At the DFT-PBEsol level, SnGe3STe2Se (space group P1) shows a mean distance from Se to its 6 nearest neighbours of 2.880 Å.